First-principles data

[r2SCAN+rVV10] α-cristobalite SiO2(101) surface with 4.9 single silanol groups per nm², band of the rock of CH3 bonded to N (mixed with the antisymmetric deformation of CH3 bonded to N; the highest in wavenumber of 3 such; one mode per cell) at the reacting site before the step O-Hf(C5H5)(NMe2)(OH)* + H2O → O-Hf(C5H5)(OH)2* + HNMe2 (earlier: HfCp(NMe2)3 binds at O-H and loses NMe2 as HNMe2, then H2O replaces the grafted group's NMe2 with OH, releasing HNMe2), 1.6 nm² per periodic cell: weight of the assigned motion in the band = 67 %
[r2SCAN+rVV10] amorphous InGaZnO4 surface carrying 6.9 × 10¹⁴ OH/cm², band of the skeletal bend at Al bonded to four O (the lower in wavenumber of 2 such; 4 modes per cell) at the reacting site after the step O-AlMe(OiPr)* + H2O → O-Al(OH)(OiPr)* + CH4 (earlier: AlMe2(OiPr) monomer binds at O-H and loses Me as CH4), 1.2 nm² per periodic cell (remark: one small patch, and a learned potential made the glass; the product may have lower forms): weight of the assigned motion in the band = 28 %